With PBEsol on HSE06 geometries, we obtain for a germanium–silicon divacancy in zinc-blende SiGe (an ordered alloy, charge +1, spin 1/2, about Cs symmetry, nucleus: Ge with 3 Si at 2.38 to 2.40 Å, 6.11 Å from the atom with the most spin) (remark: the isotropic part lacks core polarization) an isotropic ⁷³Ge hyperfine coupling a of -56.3 MHz and an axial ⁷³Ge hyperfine coupling b (A∥ = a + 2b) of -9.17 MHz.
Calculations on a vacancy of Ge next to a vacancy of Ge in diamond-cubic Ge (Fd-3m) (at the measured lattice, charge -1, spin 1/2, about Cs symmetry, nucleus: Ge with 4 Ge at 2.45 to 2.50 Å, 4.48 Å from the atom with the most spin, mean of 2 alike) with r²SCAN on HSE06 geometries (remark: this charge is never the stable one; may be spin-contaminated; the isotropic part lacks core polarization) yield an isotropic ⁷³Ge hyperfine coupling a of -6.69 MHz and an axial ⁷³Ge hyperfine coupling b (A∥ = a + 2b) of -0.96 MHz.